At the r²SCAN+rVV10 level, BaRhBiSb in P4/nmm, tetragonal shows a mean Bader basin volume (Ba) of 28.3 Å³, a mean Bader basin volume (Rh) of 21.3 Å³, a mean Bader basin volume (Bi) of 39.4 Å³ and a mean Bader basin volume (Sb) of 30.0 Å³.

At the r2SCAN level, MgRh3O6 in P2/m, monoclinic shows a mean Bader basin volume (Mg) of 5.3 Å³, a mean Bader basin volume (Rh) of 12.4 Å³ and a mean Bader basin volume (O) of 11.1 Å³.

At the r²SCAN+U level, Mg14NiAlO16 in Pmmm shows a mean Bader basin volume (Mg) of 4.5 Å³, a mean Bader basin volume (Ni) of 10.9 Å³, a mean Bader basin volume (Al) of 3.3 Å³ and a mean Bader basin volume (O) of 13.8 Å³.

At the r2SCAN level, ThNiPH in P4/nmm, tetragonal shows a mean Bader basin volume (Th) of 20.3 Å³, a mean Bader basin volume (Ni) of 11.3 Å³, a mean Bader basin volume (P) of 18.7 Å³ and a mean Bader basin volume (H) of 7.4 Å³.

At the r²SCAN+U level, K5V3F14 in Cccm, orthorhombic shows a mean Bader basin volume (K) of 19.4 Å³, a mean Bader basin volume (V) of 7.8 Å³ and a mean Bader basin volume (F) of 15.4 Å³.

At the r2SCAN level, CaLa4Pt4 in I4/m shows a mean Bader basin volume (Ca) of 18.8 Å³, a mean Bader basin volume (La) of 25.6 Å³ and a mean Bader basin volume (Pt) of 36.3 Å³.

At the r2SCAN level, La2RuGa2 in C2/m, monoclinic shows a mean Bader basin volume (La) of 24.7 Å³, a mean Bader basin volume (Ru) of 22.5 Å³ and a mean Bader basin volume (Ga) of 22.2 Å³.

At the r²SCAN+U level, Rb7Fe2O8 in P21/c shows a mean Bader basin volume (Rb) of 26.0 Å³, a mean Bader basin volume (Fe) of 8.8 Å³ and a mean Bader basin volume (O) of 18.1 Å³.

At the r2SCAN level, Hf2CoPd in C2/m, monoclinic shows a mean Bader basin volume (Hf) of 14.2 Å³, a mean Bader basin volume (Co) of 17.7 Å³ and a mean Bader basin volume (Pd) of 21.9 Å³.

At the r²SCAN+rVV10 level, MnSbS3 in Pnma shows a mean Bader basin volume (Mn) of 10.1 Å³, a mean Bader basin volume (Sb) of 21.3 Å³ and a mean Bader basin volume (S) of 24.2 Å³.

At the r2SCAN level, Hf2PtAu3 in P4mm, tetragonal shows a mean Bader basin volume (Hf) of 12.6 Å³, a mean Bader basin volume (Pt) of 20.9 Å³ and a mean Bader basin volume (Au) of 20.7 Å³.

According to r²SCAN+rVV10, K2NiAs2 in Cmcm has a mean Bader basin volume (K) of 22.0 Å³, a mean Bader basin volume (Ni) of 15.8 Å³ and a mean Bader basin volume (As) of 34.2 Å³.